DFT results

Task: estimate the r2SCAN with semicore states result for an O atom (bonded to 1 In, 1 Ga and 1 Zn at 1.87 to 2.04 Å) in amorphous InGaZnO4 of low density (5.24 g/cm³) (defect-free, quenched sample 8) (remark: such values missed their lab check; a learned potential made the glass).
Answer: oxygen-17 quadrupolar coupling C_Q 5.07 MHz